At the r²SCAN shifted to the HSE06 gap level, AgNpO2(SeO3) [P21/c] shows a refractive index n at 13° from [100] (λ = 589 nm) of 1.89, a RI at 589 nm (along b) of 1.93 and a refractive index at 589 nm at 28° to the c axis of 2.02.

At the r²SCAN+rVV10 shifted to the HSE06 gap level, C17H13ClO2 [P21] shows a RI at 589 nm (along b) of 1.76, a refractive index at 589 nm at 35° to the c axis of 1.78 and a refractive index n at 43° from [100] (λ = 589 nm) of 1.98.

At the r²SCAN+rVV10 shifted to the HSE06 gap level, Cs₂Hg₂STe₂ [C2/m, No. 12] shows a RI at 589 nm (along b) of 2.79, an index of refraction at 589 nm for light polarized perpendicular to the ab-plane of 2.76 and a refractive index na at 589 nm of 3.26.

According to r²SCAN shifted to the HSE06 gap, the lanthanum gadolinium nitride La₅GdN₆ [P1, No. 1] has a refractive index at 589 nm at 57° to the c axis of 3.23, a refractive index at 589 nm at 36° to the c axis of 3.56 and a refractive index n at 27° from [100] (λ = 589 nm) of 3.54.

According to r²SCAN shifted to the HSE06 gap, As₂Cu₃KO₁₀ [C2/m, No. 12] has a refractive index n for 589 nm light polarised almost normal to the a–b plane of 2.11, a RI at 589 nm (along b) of 2.58 and a refractive index n at 9° from [100] (λ = 589 nm) of 2.84.

According to r²SCAN+rVV10 shifted to the HSE06 gap, the strontium vanadium fluoride SrV₂F₁₂ [P4̄m2, No. 115] has a n(E ⊥ c) at 589 nm of 1.69 and a refractive index along the c axis at 589 nm of 1.66.

At the r²SCAN+rVV10 shifted to the HSE06 gap level, C10H12MnN2O6 [C2/c] shows a refractive index at 589 nm nearly normal to the bc plane of 1.58, a RI at 589 nm (along b) of 1.71 and a refractive index at 589 nm at 10° to the c axis of 1.77.

According to r²SCAN+U+rVV10 shifted to the HSE06 gap, Cr(NH3)F3 [Aem2] has a refractive index na at 589 nm of 1.56, a RI at 589 nm (along b) of 1.56 and a refractive index along the c axis at 589 nm of 1.61.

At the r²SCAN+rVV10 shifted to the HSE06 gap level, the rubidium beryllium indium chloride RbBeInCl₄ [P2₁/m, No. 11] shows a refractive index at 589 nm nearly normal to the bc plane of 1.84, a refractive index at 589 nm at 3° to the c axis of 1.86 and a RI at 589 nm (along b) of 1.87.

According to r²SCAN+rVV10 shifted to the HSE06 gap, Rb3SmTm2Te6 [C2/m] has an index of refraction at 589 nm for light polarized perpendicular to the ab-plane of 2.56, a RI at 589 nm (along b) of 2.83 and a refractive index na at 589 nm of 2.83.

At the r²SCAN shifted to the HSE06 gap level, CsO₅PTe [P1̄, No. 2] shows a real part of the refractive index at 589 nm with the electric field 42° off the b axis of 1.68, a refractive index n at 19° from [100] (λ = 589 nm) of 1.79 and a refractive index at 589 nm at 45° to the c axis of 1.83.

According to r²SCAN shifted to the HSE06 gap, AgMgGe2O6 [C2/c] has a refractive index n at 27° from [100] (λ = 589 nm) of 1.84, a RI at 589 nm (along b) of 2.22 and a refractive index at 589 nm at 38° to the c axis of 2.49.